gas-phase dissociative electron attachment e⁻ + AlMe2(OtBu) → AlMe2⁻ + OtBu by ωB97M-V//ωB97X-D3(BJ) (remark: not checked against measurements) → thermochemical threshold at 0 K 4.23 eV
electron-impact cracking of CrO₂I₂ gas to CrOI₂⁺ + O + 2e⁻ by PBE0-D3(BJ)//ωB97X-D3(BJ) (remark: not checked against measurements; the double hybrid and the other functionals disagree; a ground state's spin is unsure) → thermochemical threshold at 0 K 13.18 eV